Calculated properties

Task: estimate the r2SCAN result for Mg_In + H near the interface of amorphous HfO₂ on amorphous In₂O₃ (3.0 angstroms inside the In₂O₃ (amorphous) from interface 1) (remark: one site in one model; not checked against measurements).
Answer: binding energy (positive if bound) relative to interstitial H 4.9 Å into the amorphous In2O3 (Fermi level at the CBM of amorphous In2O3) 0.42 eV